Q: What does r²SCAN+rVV10 give for CdIn2HfO6 in P-6m2, No. 187?
A: The density of states within about 0.2 eV of the Fermi level is 0.104 states/eV per atom.

Task: estimate the GAM result for Pt5Cu in P-6m2, No. 187.
Answer: density of states within about 0.2 eV of the Fermi level 1.323 states/eV per atom

Q: What does DFT-PBEsol give for A15 Mo3Ge (1.5 GPa)?
A: The density of states within about 0.2 eV of the Fermi level is 0.519 states/eV per atom.

Q: What does LAK give for SrAuAl2Ge in I4mm, No. 107 (1 GPa)?
A: The density of states within about 0.2 eV of the Fermi level is 0.229 states/eV per atom.

Q: What does DFT-PBEsol give for In3AuAl3Ge2 in P-62m, No. 189 (remark: doubtful)?
A: The density of states within about 0.2 eV of the Fermi level is 0.357 states/eV per atom.

Task: estimate the DFT-r2SCAN result for FeCo3Pt in P21/m, No. 11 ((001) plane strained biaxially by -0.75%).
Answer: density of states within about 0.2 eV of the Fermi level 0.735 states/eV per atom, spin polarisation near the Fermi level -58.31 % and largest spin moment on one atom 2.956 μB

Q: What does DFT-HSE06 give for Ga4S4SeTe in C2/m (at 3 GPa)?
A: The density of states within about 0.2 eV of the Fermi level is 0.317 states/eV per atom.

Q: What does DFT-r2SCAN give for NiIn4Ag in P4/mmm, No. 123 (+1.5% (001) biaxial strain, out-of-plane dimension fixed)?
A: The density of states within about 0.2 eV of the Fermi level is 0.403 states/eV per atom.